- elementary step NH3* + O* → NH2* + OH* on Al/Ir-terminated IrAl(110): r2SCAN+rVV10//rev-vdW-DF2 (remark: the same calculation in rev-vdW-DF2 missed its lab check; the saddle has no imaginary mode on a rigid slab) activation barrier from the separately adsorbed reactants 0.96 eV
- dissociative electron ionisation of an isolated TeOF3 molecule giving neutral TeOF2, F⁺ and 2 outgoing electrons: r2SCAN-D4//ωB97X-D3(BJ) (remark: not checked against measurements) thermochemical threshold energy at 0 K 19.60 eV
- surface reaction cyclo[CH2CH2CH2CH2CH2]* → cyclo[CH2CH2CH2CH2CH]* + H* over the Si-terminated (111) plane of NiSi2: optB88-vdW//rev-vdW-DF2 (remark: the same calculation in rev-vdW-DF2 missed its lab check) activation barrier from the adsorbed reactant 1.52 eV, energy of the transition state relative to the gas-phase reactant 1.02 eV
- reaction cyclo[CH(SiH2)CHCHCHCH]* → cyclo[CH(SiH)CHCHCHCH]* + H* on Ni/Si-terminated NiSi(010) (axes b < a < c): rev-vdW-DF2 (remark: not checked against measurements) reaction energy (each species adsorbed separately) -0.19 eV
- amorphous In-Ga oxide (In:Ga = 1:1), O atom (bonded to 2 In and 1 Ga; to 3 In and 1 Ga without the defect; 2.84 Å from the defect) at an O vacancy (charge +2; the missing O was bonded to 1 In and 2 Ga; nearest metals In at 2.1 Å, Ga at 2.2 Å, Ga at 2.3 Å, Ga at 2.7 Å and Ga at 3.2 Å): LAK on r2SCAN geometries (remark: such values missed their lab check; a learned potential made the glass; includes a lasting rearrangement of the glass) quadrupole coupling C_Q of ¹⁷O 3.55 MHz
- reaction Ti(CH3CH(CH3)O)4(NH3)* → Ti(CH3CH(CH3)OH)(CH3CH(CH3)O)3(NH2)* on N/Ti-terminated TiN(100): harmonic transition-state theory on RPBE//rev-vdW-DF2 (remark: only an estimate, as no saddle converged) log10 of the forward rate constant in s⁻¹ (200 °C) -0.4, log10 of the forward rate constant in s⁻¹ (300 °C) 2.0, log10 of the forward rate constant in s⁻¹ (400 °C) 3.7, log10 of the backward rate constant in s⁻¹ (300 °C) 1.9
- hydroxylated wurtzite ZnO(0001) (5.6 bridging OH nm⁻²), reaction O-H* + Sn(OMe)4 → O-Sn(OMe)3* + MeOH (first ligand exchange), in-plane supercell area 1.08 nm²: transition-state theory on r2SCAN+rVV10 (remark: this method missed its lab check on barriers; other bonds change too; the polar slab has an unscreened field; the products lie above the transition state) log10 of the rate constant of crossing the barrier in s⁻¹ (from the adsorbed state, 100 °C) 5.5, log10 of the rate constant of crossing the barrier in s⁻¹ (from the adsorbed state, 200 °C) 7.2, log10 of the rate constant of crossing the barrier in s⁻¹ (from the adsorbed state, 300 °C) 8.4, log10 of the rate constant of crossing the barrier in s⁻¹ (from the adsorbed state, 400 °C) 9.2
- cubic aluminum antimonide (AlSb) (F-43m), substitutional Mg on the Al site at the (111) intrinsic stacking fault, charge state -1: r2SCAN (VASP) (remark: not checked against measurements; uncertain by about 0.005 eV from the potential step across the fault) segregation energy (on the site nearest the fault plane, negative if bound, from the side of the polar fault on which the guest's energy is lower) -0.024 eV
- Al-doped m-ZrO2 (P21/c), 6.25 cat% Al, with 1.56% compensating O vacancies, film constrained in plane to the (001) net of the polar phase, biaxially strained by +1%, own lowest-energy orientation, alloy modeled by one Zr30Al2O63 SQS: HSE06 on r2SCAN+rVV10 geometries (remark: not checked against measurements) highest filled level relative to the polar Pca21 film's (aligned at the anions) 0.09 eV, lowest empty level relative to the polar Pca21 film's (aligned at the anions) 0.30 eV
- gallium arsenide, substitutional bromine on the arsenic site, charge state +2, free-carrier scattering neglected, defect concentration 1 × 10²⁰ cm⁻³: PBEsol (partly with r2SCAN force constants) + T-matrix and Boltzmann transport (remark: the same calculation in r2SCAN missed its lab check on dopants that give free carriers; the defect's scattering is probably a little low) reduction of the lattice thermal conductivity at 300 K 39 %, added thermal resistivity at 300 K 18 m K/kW
- reaction MoO2(acac)2* + H* → MoO2(acac)* + Hacac* on Mo(110) precovered with 9.1 H per nm², 1.75 nm² cell, Hacac: acetylacetone (enol), acac: acetylacetonate: optB88-vdW//rev-vdW-DF2 (remark: the same calculation in rev-vdW-DF2 missed its lab check on clean surfaces' barriers; the barrier may be too high, as the path starts above the reactants' lowest state; the barrier may be too low, as DFT didn't follow the whole path; a lower path may have been missed; DFT didn't follow the whole path) activation barrier from the separately adsorbed reactants 2.25 eV
- cubic silicon (Si) (Fd-3m), substitutional Sn solute on the Si site at a coherent (111) twin boundary, charge state 0: r2SCAN (VASP) (remark: not checked against measurements; no larger than its uncertainty) change in the fault energy per 1% of sites (estimated for a dilute random solution) -0.4 mJ/m²
- (2×1)-reconstructed Ge(100) surface with each dimer atom capped by a single H, etch step (*Ge)2(*GeH)GeF + H2O(g) → (*Ge)(*GeH)GeF(OH) + *GeH (H2O breaking the Ge-Ge back bond), A_cell = 1.28 nm²: r2SCAN+rVV10 (remark: this method missed its lab check on barriers) activation barrier (from the adsorbed state) 1.61 eV, transition-state energy (relative to the separated reactants) 1.15 eV, reverse barrier 0.86 eV
- orthorhombic Pca2₁ HfO2, film orientation (001), biaxial strain ε = +2%: HSE06 on r2SCAN+rVV10 geometries (remark: not checked against measurements) calculated band gap 6.1 eV
- Si3≡Si• dangling bond near the Si2N2O/Si(001) interface, 1.0 Å into the Si from interface 2, total charge 0, reaction: Si• + H2 → Si-H + H: HISS + transition-state theory with a kT/h prefactor (remark: one path at one site in one model; the released atom ends up bonded, not free; an end point may not be fully relaxed; the same calculation in HSE06 missed its lab check) log10 of the zero-point-corrected forward rate per second (at 125 °C) 3.7, log10 of the zero-point-corrected forward rate per second (at 400 °C) 7.7
- 4H-silicon carbide (P63mc), Ni(i) defect, 4H polytype, charge +2, spin 1, about C3v symmetry, nucleus: C with 4 Si at 1.88 to 1.90 Å, 5.0 Å from the atom with the most spin, mean of 6 alike: r2SCAN on HSE06 geometries net spin on the atom (in its Voronoi cell) 0.005 electrons
- the gas-phase reaction cyclo[CH(SiCl3)CHCHCHCH] → cyclo[C(SiCl3)CHCHCHCH] + H: a collision-limit estimate on ωB97M(2)//PBE0-D3(BJ) with Lindemann falloff (remark: not checked against measurements) log10 of an upper bound on the rate constant in s⁻¹ (300 °C, in 100 Pa of N2) -14.5
- bilayer MoSe2 (0° twist, sliding from AbA BcB to AbA CaC), εxx = εyy = +2%, atomic planes listed from the bottom, A/B/C for anions and a/b/c for cations: optB86b-vdW (remark: the same calculation in r2SCAN+rVV10 missed its lab check; sensitive to the choice of valence shells) width of a shear domain wall (Frenkel-Kontorova model) 3.46 nm
- non-crystalline Al2O3 with 7.2 F atoms per square nanometre, reaction Al(OCH3)* + 2 F* → Al vacancy + AlF2(OCH3)(g) at a top Al atom (originally bonded to 2 O and 2 F), 1.11 nm² slab cell: rev-vdW-DF2//r2SCAN+rVV10 (remark: not checked against measurements; one patch of a glass that a learned potential made; the surface is metastable, as it has a lower form) desorption energy of the etch product 3.07 eV
- bare AlN (10-10) substrate, surface Al atom (bonded to 3 N, and to Cl of the adsorbate; level with the adsorbate-free surface's top heavy atom) beside intact adsorbed MoO2Cl2, θ = 1.08 nm⁻²: HSE06 ΔSCF on r2SCAN+rVV10 geometries (remark: its lab check passed, but had no case like this; partly dissociated, with a bond stretched by over 18%; its calibration, in a metal, may not carry over; at best metastable, as a reacted form is lower) core-level Al 2p3/2 binding energy (from the vacuum level of the adsorbate-free surface, calibrated to one measured line) 78.73 eV
- (Sc_Al, O_N) defect pair at the 180° domain wall parallel to (11-20) in hexagonal wurtzite AlN, inversion domain boundary of armchair type, boundary area per complex 107 Å², charge state +1, constituents at (0.333, 0.667, 0) and (-0.333, 0.333, 0) in the nonpolar reference structure, boundary forced to stay flat as it advances: r2SCAN on r2SCAN+rVV10 geometries (remark: not checked against measurements) barrier for the same area of wall without the defect 2.048 eV
- inverse perovskite Sc3AlC, r2SCAN-relaxed structure: LAK + Boltzmann transport with a constant mean free path (remark: not checked against measurements) transverse orbital magnetoresistance Δρ/ρ (averaged over three axes, with field times mean free path at 100 T nm) 4.3 %, transverse orbital magnetoresistance Δρ/ρ (averaged over three axes, with field times mean free path at 1000 T nm) 160 %, longitudinal orbital magnetoresistance Δρ/ρ (averaged over three axes, with field times mean free path at 100 T nm) 0.95 %, longitudinal orbital magnetoresistance Δρ/ρ (averaged over three axes, with field times mean free path at 1000 T nm) 9.9 %
- the reaction SiO* → O* + Si* on Si-terminated IrSi(011) (axes b < a < c): harmonic transition-state theory on RPBE//rev-vdW-DF2 log10 of the forward rate constant in s⁻¹ (200 °C) -5.2, log10 of the forward rate constant in s⁻¹ (300 °C) -2.1, log10 of the forward rate constant in s⁻¹ (400 °C) 0.1, log10 of the backward rate constant in s⁻¹ (300 °C, per site at unit coverages) 8.5, log10 of the reaction probability per collision from the gas (300 °C) 0.0
- a 6-atom Sb cluster on α-cristobalite SiO2(101) with 4.9 F per nm², unreacted with the surface: HSE06+D3(BJ)//r2SCAN+rVV10 (remark: the same calculation in r2SCAN+rVV10 missed its lab check; the flat form isn't level) energy of the heaped or upright form less the flat-lying form -2.11 eV
- adsorbate-free W(110), surface W atom (bonded to 10 W, and to Mo of the adsorbate; level with the adsorbate-free surface's top heavy atom; one of 2 alike) beside reacted MoCl5 (split into Cl2Mo (on W) and 3 × Cl (on W)), θ = 0.88 nm⁻²: r2SCAN on r2SCAN+rVV10 geometries (remark: other products may be lower) Bader charge of W (ground state) 0.06 e, Bader charge of W (with the core hole, counting its charge) -0.57 e
- reaction Ru(dmbd)* → Ru* + dmbd* on Ru(0001), dmbd: 2,3-dimethylbutadiene: optB88-vdW//rev-vdW-DF2 (remark: this method puts whole depositions too far uphill) reaction energy (each species adsorbed separately) 0.08 eV
- gas-phase dissociative electron attachment e⁻ + TiMeCl → TiCl + CH3⁻: CCSD(T)//ωB97X-D3(BJ) (remark: not checked against measurements) thermochemical threshold energy at 0 K 2.79 eV
- amorphous form of InGaZnO4, In atom (bonded to 6 O; 3.62 Å from the defect) at interstitial H (charge -1; as H on metal; nearest metals Zn at 1.7 Å, Zn at 1.7 Å, In at 2.6 Å, Ga at 3.3 Å and Zn at 3.3 Å): r2SCAN (remark: such values missed their lab check, which had only other elements; a learned potential made the glass; usually not the lowest form at this charge) quadrupole coupling C_Q of ¹¹⁵In 108 MHz, field-gradient asymmetry η 0.71
- gas-phase reaction GaHBr2 → GaHBr + Br: PBE0-D3(BJ) Ga-Br distance to the leaving ligand in the reactant 2.264 Å, total Wiberg-Mayer bond order to the leaving ligand 1.07, relaxed force constant of the bond that breaks 211 N/m, Bader charge on the leaving ligand in the reactant -0.51 e, electronic dissociation energy to unrelaxed fragments 381 kJ/mol
- gas-phase reaction PH3 → PH + H2: r2SCAN-D4//PBE0-D3(BJ) (remark: not checked against measurements) reaction enthalpy at 298 K 224.8 kJ/mol
- pristine CoSi2(111) terminated by a complete Si–Co–Si triple layer, O atom (bonded to O, and to Si of the surface; one of 2 alike) of intact adsorbed O2, θ = 0.91 nm⁻²: r2SCAN+rVV10 (remark: at best metastable, as a reacted form is lower; a bond of the surface opens) bond length O-O 1.50 Å, bond length O-Si (to the surface) 1.69 Å, height above the adsorbate-free surface's top heavy atom 2.1 Å
- adsorbed NH2 on the Ru/Si-terminated (110) surface of CsCl-type RuSi, slab cell with a surface area of 0.97 nm²: optB88-vdW//rev-vdW-DF2 (remark: not checked against measurements) mean formation energy per adsorbate (1.0 per nm², against NH3(g) and H2(g)) -0.35 eV, mean formation energy per adsorbate (4.1 per nm², against NH3(g) and H2(g)) -0.30 eV, mean formation energy per adsorbate (6.2 per nm², against NH3(g) and H2(g)) -0.21 eV, mean formation energy per adsorbate (8.2 per nm², against NH3(g) and H2(g)) -0.24 eV, mean formation energy per adsorbate (10.3 per nm², against NH3(g) and H2(g)) -0.11 eV, mean formation energy per adsorbate (12.3 per nm², against NH3(g) and H2(g)) -0.02 eV